{"compound": "CuAl2-type Ta2Ni", "space_group": "I4/mcm", "method": "r2SCAN meta-GGA", "net magnetic moment [μB per atom]": 0.00}
{"compound": "Li4MgZn3N4", "space_group": "P-43m", "system": "N vacancy", "method": "the study of a defect in HSE06 (with r²SCAN's lattice and size correction)", "distance of the anion vacancy's deepest level from a band edge, by HSE06 [eV]": 0.42}
{"compound": "BaGe2La9S8", "space_group": "No. 166", "method": "r2SCAN meta-GGA", "volume [Å³ per atom]": 27.3}
{"compound": "TiNiCu2", "space_group": "Pmmn", "system": "(012) surface, no spin", "method": "r2SCAN meta-GGA", "surface energy [J/m²]": 2.08}
{"compound": "C4La3Rh", "space_group": "No. 71", "method": "r²SCAN+rVV10", "volume [Å³ per atom]": 16.1}
{"compound": "B4MnRe", "space_group": "No. 51", "method": "r2SCAN meta-GGA", "net magnetic moment [μB per atom]": 0.00}
{"compound": "B6O12Tc", "space_group": "No. 2", "system": "start: HSE06", "method": "DFT (HSE06)", "band gap of the HSE06 run from which G0W0 starts [eV]": 1.55}
{"compound": "rock-salt CZr", "method": "r2SCAN meta-GGA", "density [g/cm³]": 6.56, "energy above competing phases [meV/atom]": -65, "cohesive energy [eV/atom]": 7.65, "states at Fermi level [per eV per atom]": 0.13, "expt.": "density = 6.46 g/cm³ (fcc), cohesive energy = 7.875 eV per atom (NaCl type)"}
{"compound": "Al4BaCo", "space_group": "No. 51", "system": "(001)-oriented surface, spin-restricted", "method": "r2SCAN meta-GGA", "work function [eV]": 1.76}
{"compound": "Fe6O32Ti6Zn11", "space_group": "No. 12", "method": "r²SCAN+U", "net magnetic moment [μB per atom]": 0.00}
{"compound": "BiLa2O2", "space_group": "No. 14", "method": "r2SCAN meta-GGA", "volume [Å³ per atom]": 23.9}
{"compound": "GdHfW3(N2)(N3)23", "space_group": "P1", "method": "HSE06 hybrid DFT", "computed least direct gap [eV]": 1.59}
{"compound": "InRh2Sn3", "space_group": "No. 42", "method": "r2SCAN meta-GGA", "density [g/cm³]": 9.52, "energy above competing phases [meV/atom]": 66, "cohesive energy [eV/atom]": 4.22, "states at Fermi level [per eV per atom]": 0.44}
{"compound": "BiO4Sc", "space_group": "No. 65", "method": "r2SCAN meta-GGA", "density [g/cm³]": 6.83, "energy above competing phases [meV/atom]": 22, "cohesive energy [eV/atom]": 5.08}
{"compound": "ZrFe3", "space_group": "R-3m", "system": "(02-21) surface", "method": "r2SCAN meta-GGA", "surface energy [J/m²]": 2.34}
{"compound": "Ag2SiF6", "space_group": "C2/m", "method": "r2SCAN meta-GGA", "bulk modulus [GPa]": 26}